Calculated properties

LiSr2AuO4 (P4/mmm); r²SCAN+D4; ε(0) 12.6
Cs$_{2}$RbBr$_{3}$ (No. 164); PBEsol; ε(0) 5.6
zinc-blende ZnS (F-43m), +4.5% shear strain between [110] and [001]; BLYP+D3(BJ); ε(0) 8.9; vs measured: unstrained ZnS (sphalerite, F-43m): static permittivity 8.3 (at 10^12 Hz)
KClF$_{6}$ (No. 148), [11$\bar{2}$0] axis strained uniaxially by +2.25%; r²SCAN+D3(BJ); ε(0) 10.8
Cs$_{2}$AgTaSe$_{4}$ (No. 70), [010] axis strained uniaxially by +2%; PBEsol; ε(0) 7.6
NaCd$_{2}$InS$_{4}$ (No. 121); PBEsol; ε(0) 8.6
MgCd3F8 (Immm); r²SCAN+D4; ε(0) 7.0
3R-YCuO$_{2}$, +2% biaxial strain parallel to (11$\bar{2}$0); PBEsol; ε(0) 11.7
magnesium metasilicate post-perovskite (No. 63), [010] axis strained uniaxially by +2%; r²SCAN; ε(0) 15.0; vs measured: unstrained MgSiO3 (enstatite, Pbca): static permittivity 8.23
Li$_{4}$Sr$_{3}$SnSiN$_{6}$ (No. 8); PBEsol; ε(0) 24.7
K$_{3}$GeSe$_{3}$ (No. 12); PBEsol; ε(0) 9.3
BeAg2SnS4 (No. 82); r²SCAN; ε(0) 9.5
chalcopyrite CuBS$_{2}$, +2.25% biaxial strain parallel to (100); r²SCAN+D3(BJ)-ATM; ε(0) 9.2
ordered Cs$_{2}$Se$_{0.5}$Te$_{0.5}$ (No. 166); PBEsol; ε(0) 6.6
LiAgSc$_{2}$Se$_{3}$Te (No. 1); r²SCAN; ε(0) 8.6
monoclinic Zn2K3RbAs2H2 (Pm), -3.6% strain applied along the [001] axis; PBEsol; ε(0) 10.2
Na$_{2}$PbGeBr$_{6}$ (No. 146), P = 3 GPa; PBEsol; ε(0) 18.0
PbCd$_{2}$S$_{3}$ (No. 44); PBEsol; ε(0) 11.2
Ag$_{2}$SiS$_{3}$ (No. 36); PBEsol; ε(0) 10.0
SrSbO$_{2}$Cl (No. 63); r²SCAN; ε(0) 11.3
Cs$_{3}$PS$_{3}$ (No. 160); PBEsol; ε(0) 9.5
Be$_{4}$SO$_{3}$ (No. 38); PBEsol; ε(0) 9.1
Cs2WO2S2 (C2/c), -0.75% biaxial strain in the (001) plane; r²SCAN; ε(0) 5.8
KNaO (No. 129); r²SCAN; ε(0) 11.6